First-principles data

c-indium oxide, Ga_In–V_In complex, charge 0, spin 1/2, on the In site with 6 O at a mean 2.19 Å and the In site with 6 O at a mean 2.19 Å, about C1 symmetry, nucleus: In with 6 O at 2.13 to 2.44 Å, 3.28 Å from the atom with the most spin by HSE -> NQCC of ¹¹⁵In 211 MHz, asymmetry of the EFG tensor 0.38, Voronoi spin population of the atom -0.001 electrons, s-orbital spin population in the atom's PAW sphere -0.001 electrons, p-orbital spin population in the atom's PAW sphere -0.001 electrons, atomic d spin population ρd (PAW sphere) 0.001 electrons
amorphous In-Ga-Zn oxide (In:Ga:Zn = 2:1:1), O atom (bonded to 2 In and 1 Ga at 1.82 to 2.13 Å), defect-free, quenched sample 5 by HSE06 on r2SCAN geometries (remark: such values missed their lab check; a learned potential made the glass) -> oxygen-17 quadrupolar coupling C_Q 5.26 MHz
onefold-coordinated O dangling bond (one Si neighbour) near the interface of SiO2 on Si(001), model 4, z = 3.1 Å into amorphous SiO2, with z = 0 at interface 2 by r²SCAN (remark: one site in one model; shallow levels aren't counted; a metastable neutral radical may be missing) -> thermodynamically stable charge state across the entire band gap of Si -1 e
gaseous GaF3, name: gallium trifluoride by ωB97M-V//ωB97X-D3(BJ) (remark: not checked against measurements) -> vertical electron affinity 0.63 eV, electron affinity (adiabatic) 1.86 eV, anion vertical detachment energy 3.20 eV
gas-phase dissociation Ir(CO)(PMe3) → Ir(CO) + PMe3 by PBE0-D3(BJ)//ωB97X-D3(BJ) (remark: not checked against measurements) -> bond strength (BDE, 0 K) 2.42 eV
RuCp2 adsorbed on bare NiAl(110), coverage 1.08 × 10¹⁴ cm⁻², molecular state by vdW-DF2 (remark: the same calculation in r2SCAN+rVV10 missed its lab check) -> Ead (negative values indicate attraction to the surface) -0.52 eV
metal-insulator-metal stack (monoclinic HfO2(010), W(110) electrodes, O excess of 5.6 atoms/nm²), W atom (bonded to 1 O at 2.17 Å and 10 W at 2.68 to 3.21 Å; bonded to the added O; 4.4 Å into the electrode from the electrode's outer plane) at interstitial O (3.5 Å into the electrode from the electrode's outer plane) in a stack by r2SCAN ΔSCF (remark: atoms' shifts narrowly missed their lab check; one small model of the interface) -> W 4f7/2 core-level binding energy referenced to EF and calibrated against one experimental peak 31.37 eV, W 4f BE shift vs. the mean BE inside the defect-free electrode 0.27 eV
gaseous Mo(allyl)(CO)2⁻, singlet, anion of: (allyl)dicarbonylmolybdenum by ωB97X-D3(BJ) -> net atomic charge of molybdenum in the Hirshfeld scheme 0.30 e, allyl Hirshfeld charge -0.52 e, lowest Hirshfeld charge on any carbonyl ligand -0.41 e, highest sum of the C and O Hirshfeld charges within one carbonyl ligand -0.37 e
gaseous BeF2⁻, doublet, anion of: beryllium difluoride by ωB97X-D3(BJ) (remark: the ion is at best metastable) -> zero-point vibrational energy 0.136 eV
gaseous Pd(O2CH), name: (formato)palladium by r2SCAN-D4//ωB97X-D3(BJ) (remark: not checked against measurements) -> vertical IP 9.13 eV, adiabatic ionization potential 8.89 eV, AEA (anion rearranges) 1.44 eV, vertical detachment energy (VDE) of the structurally rearranged anion 2.02 eV
dissociative attachment process e + SnOF → F + SnO⁻ in the gas phase by ωB97M-V//ωB97X-D3(BJ) (remark: not checked against measurements) -> minimum energy thermochemically required for the reaction at 0 K 2.47 eV
unsupported 8-cation-layer (101) slab cleaved from ferroelectric o-HfO2 (Pca21), ε_biaxial = -3%, 1 OH⁻(ads) on P+ and 1 H⁺(ads) on P− per cell of area 34 Å², polar axis ∥ [001] by r2SCAN on r2SCAN+rVV10 geometries (remark: not checked against measurements; sensitive to the arrangement of H) -> difference in vacuum energy level, positively poled face minus negatively poled face 0.09 eV
O vacancy in amorphous In–Zn–O with a cation ratio In:Zn of 1:5, 150-atom model no. 5, EF = E_CBM, chemical potential from ½O2 by r²SCAN (remark: a learned potential made the glass; not checked against measurements) -> formation energy at the most stable site in charge state +2 1.88 eV, formation energy at the most stable site in charge state 0 2.50 eV
anatase TiO2 supercell of 8 formula units with 1 Ti replaced by Ba and 1 O vacancy, most stable arrangement identified, P1 cell fully relaxed at 0 GPa, ideal anatase axis convention with a ≤ b by GGA-PBEsol (remark: not checked against measurements; the anatase cell is probably only metastable; the anatase cell is partly reconstructed; functionals give different space groups) -> a 3.656 angstrom, cell parameter along the b axis 3.898 angstrom, unit-cell edge length c 10.585 angstrom, volume per formula unit 37.40 Å3, maximum angular distortion of the unit cell from 90° 7.4 °
insertion ZrF4(g) + SiH2(g) → Zr(SiH2F)F3(g) by transition-state theory with Eckart tunneling on r2SCAN-D4//ωB97X-D3(BJ) (remark: the same calculation in ωB97M-V missed its lab check on rates; in ωB97M-V at 300 °C it's limited by collisions, so only an upper bound; overstated, as the saddle lies below the reactants; may be far slower at low pressure) -> log10 of the bimolecular rate constant in cm³/(molecule·s) at 100 °C (high-pressure limit) -9.4, log10 of the bimolecular rate constant in cm³/(molecule·s) at 200 °C (high-pressure limit) -9.3, log10 of the bimolecular rate constant in cm³/(molecule·s) at 300 °C (high-pressure limit) -9.3, log10 of the bimolecular rate constant in cm³/(molecule·s) at 400 °C (high-pressure limit) -9.2
SiH2F adsorbed on Si-terminated Mo5Si3(110) by rev-vdW-DF2 (remark: this method missed its lab check) -> reaction energy to form it from the gases HF, SiH4 and H2 -2.51 eV
HgPd5Se [#123], structure optimized with r2SCAN by PBEsol + Boltzmann transport with a constant mean free path (remark: the same calculation in r2SCAN missed its lab check; a component's sign depends on the scattering that is assumed) -> ordinary low-field Hall coefficient RH for B ∥ a at 295 K (negative for electrons) 4.46 ×10⁻¹⁰ m³/C, ordinary part of the weak-field Hall coefficient at 295 K for H//c (RH < 0 if electron-like) -2.02 ×10⁻¹⁰ m³/C, direction-averaged ordinary low-field Hall coefficient RH at 295 K (negative for electrons) 2.30 ×10⁻¹⁰ m³/C
GeSi3 [#115], Nb_Ge center, chemically ordered alloy by r²SCAN -> shortest Nb–Si bond length, q = +1 2.45 angstrom, off-centre displacement of the Nb atom at charge +1 0.89 angstrom, shortest Nb–Si bond length, q = 0 2.48 angstrom, off-centre displacement of the Nb atom at charge 0 0.60 angstrom, shortest Nb–Si bond length, q = -1 2.50 angstrom, off-centre displacement of the Nb atom at charge -1 0.02 angstrom
pristine molybdenum (110) substrate, F atom (in F3W; bonded to W) of the adsorbed product of the step WF4* → WF3* + F* (earlier: WF6 dissociates at its bond to F, then the fragment gives F to the face), adsorbed at a surface density of 0.89 × 10¹⁴ per cm² by r2SCAN ΔSCF on r2SCAN+rVV10 geometries (remark: its lab check passed, but had no case like this; the product may have lower forms) -> F 1s core-level binding energy relative to EF (calibrated against one experimental peak) 683.38 eV
atomic Co adsorbed on Co/Si-terminated CoSi(100) precovered with 8.5 SiCl per nm², in-plane cell area 1.17 nm² by r2SCAN+rVV10//rev-vdW-DF2 (remark: the same calculation in rev-vdW-DF2 missed its lab check on clean surfaces; the layer rearranges into a higher form than its reference, and a lower one may exist; the energy of spin polarization is rev-vdW-DF2's; the search may have missed a lower arrangement of the layer; the slab's lower magnetic state isn't used) -> adsorption energy relative to that on the clean surface (positive = destabilized) -2.11 eV
fluorinated (10-10)-oriented wurtzite ZnO, fluorine areal density 11.9×10¹⁴ cm⁻², reaction Zn* + 2 F* + Htfac(g) → Zn vacancy + ZnF(tfac)(g) + HF(g) (tfac = trifluoroacetylacetonate) at a top Zn atom (originally bonded to 4 F and 1 O), surface area of 1.34 nm² per cell by rev-vdW-DF2//r2SCAN+rVV10 (remark: r2SCAN+rVV10 missed its lab check on which materials etch; the surface is metastable, as it has a lower form) -> overall reaction energy per atom removed 1.88 eV
a-Si3N4 with 4.3 NH2/nm² and 4.3 NH/nm², etch step (*N)2SiF2 + HF(g) → (*N)SiF3 + *NH (HF breaking the Si-N back bond; once the site has reacted with 1 HF; the site also has a dative bond to *NH), at the Si that starts bonded to F at 1.64, F at 1.68, N at 1.86, N at 1.96 and N at 1.97 Å, whose 1.86 Å bond breaks, 1.16 nm² cell by r2SCAN+rVV10 (remark: its edge-sharing tetrahedra may be unusually reactive; one patch of a glass that a learned potential made; one site of one small amorphous model; the surface is metastable, as it has a lower form) -> newly formed Si–F bond distance in the product state 1.65 angstrom, newly formed N–H bond distance in the product state 1.02 angstrom
the reaction Ti(CH3)CpCl2* → TiCpCl2* + CH3* on Al-terminated γ-TiAl(110) by harmonic transition-state theory on rev-vdW-DF2 (remark: this method missed its lab check on barriers; the barrier may be far too high, as the path may not begin at the reactant's lowest pose; DFT didn't follow the whole path) -> log10(k1/s⁻¹), forward step, T = 200 °C 6.2, log10(k1/s⁻¹), forward step, T = 300 °C 7.4, log10(k1/s⁻¹), forward step, T = 400 °C 8.2, log10 kb (s⁻¹ per site, unit coverages) at 300 °C 1.7
amorphous SiO2 with 4.1 OH per nm², reaction O-H* + Ru(tmm)(CO)3 → O-Ru(CO)3(tmm·H)* (Ru(tmm)(CO)3 = tricarbonyl(trimethylenemethane)ruthenium) at a full inhibitor layer of trimethoxy(propyl)silane (bound by Si(nPr)(OMe)3 + H* → SiC5H13O2* + CH4O; 2.8 per nm²), less one molecule per cell,, 1.45 nm² cell, gas at 10 Pa by transition-state theory on r2SCAN+rVV10 (remark: not checked against measurements; an unconfirmed saddle; one patch of a glass that a learned potential made; the slab has a lower form; with estimated vibrations) -> Arrhenius activation energy at 250 °C, relative to the adsorbed state 1.36 eV, base-10 logarithm of the Arrhenius A factor for reaction from the adsorbed precursor state in s⁻¹ at 250 °C 12.1, common logarithm of the forward reaction rate coefficient (per second, from the adsorbed state) at 250 °C -1.0, log10(k_rev/s⁻¹) at 250 °C 4.4, log10(r_fwd / s⁻¹) per site at 250 °C, reverse reaction neglected -7.4
gas-phase reaction TeH(tBu) → TeH2 + Me2C=CH2 by transition-state theory on CCSD(T)//PBE0-D3(BJ) (remark: not checked against measurements; a large T1 diagnostic) -> common logarithm of the unimolecular rate coefficient in the high-pressure limit (s⁻¹), 200 °C -6.6, common logarithm of the unimolecular rate coefficient in the high-pressure limit (s⁻¹), 300 °C -2.9, common logarithm of the unimolecular rate coefficient in the high-pressure limit (s⁻¹), 400 °C -0.4
hydroxylated monoclinic ZrO2(-111), with 4.5 bridging OH per nm², H2 adsorbed on a full inhibitor layer of butanal (bound by butanal + H* → C4H9O*; 3.0 per nm²), 1.33 nm² cell by ωB97M-V//r2SCAN+rVV10 (remark: r2SCAN+rVV10 missed its lab check on layers' densities and losses; the reference surface relaxed to a lower form) -> adsorption energy of the intact molecule, negative when bound -0.13 eV
α-gallium nitride, Ge_Ga–Li_Ga complex, charge -1, Cs symmetry, local vibrational mode: the 3rd highest of 8, in a phonon gap by r²SCAN (remark: its lab check passed, but had no case like this) -> harmonic wavenumber 519 cm^-1
gas-phase reaction SiH3OH → SiH2OH + H by a collision-limit estimate on CCSD(T)//PBE0-D3(BJ) with Lindemann falloff (remark: not checked against measurements) -> common logarithm of an upper bound to k in s⁻¹ at 300 °C, N2 bath gas at 100 Pa -19.6
SiCl3N(CH3)2* → SiCl2N(CH3)2* + Cl* on the Si-terminated tetragonal MoSi2(112) surface by harmonic transition-state theory on r2SCAN+rVV10//rev-vdW-DF2 (remark: the same calculation in rev-vdW-DF2 missed its lab check on barriers; the saddle is mainly another motion than the bond's breaking) -> log10(k1/s⁻¹), forward step, T = 200 °C 3.5, log10(k1/s⁻¹), forward step, T = 300 °C 5.0, log10(k1/s⁻¹), forward step, T = 400 °C 6.1, log10 kb (s⁻¹ per site, unit coverages) at 300 °C -7.6, log10 of the reaction probability per gas-surface collision at 300 °C -4.9
alpha-alumina [#167], Te_O center, charge 0, atom: O with 4 Al at 1.80 to 2.25 Å, 2.8 Å from the defect by PBEsol ΔSCF on r2SCAN geometries (remark: such values missed their lab check) -> O 1s BE shift vs. pristine crystal -0.73 eV
C at the Σ9 (221)[1-10] symmetric tilt grain boundary in fcc Cu, interstitial, 2.61 solute atoms per nm² by LAK + Landauer transport (remark: the same calculation in r2SCAN missed its lab check on pure metals' clean boundaries) -> ΔγGB (specific resistance change from the clean GB) 0.172 fΩ m², area-specific resistance 0.425 fΩ m², mean electron reflectance 32.6 %, area-normalised Landauer conductance, G/A 0.7670 ×10¹⁵ S/m²
amorphous oxide with a metal composition of In:Ga:Zn = 1:1:2, O atom (neighbours Ga at 1.81 Å (which has 4 O), Zn at 1.95 Å (4 O), In at 2.06 Å (4 O); 2.77 Å from the defect) at an O vacancy holding one H (charge 0; as H on metal; the missing O was bonded to 2 Ga and 1 Zn; nearest metals In at 1.9 Å, Zn at 2.2 Å, Ga at 2.7 Å, In at 3.0 Å and Ga at 3.1 Å) by HSE06 on r2SCAN geometries (remark: a learned potential made the glass; it may ionize in a larger cell; this form is never the stable one in HSE06) -> s-orbital spin population in the atom's PAW sphere 0.008 electrons, p-orbital spin population in the atom's PAW sphere 0.070 electrons